Simulation summary

Q: What does r²SCAN give for In5GaS7 (space group P2_1/m, no. 11)?
A: The hole effective mass at 15° from the normal to the ab plane is 0.41 m₀, the hole mass along the b-axis is 0.47 m₀ and the mh* (15° from a) is 1.2 m₀.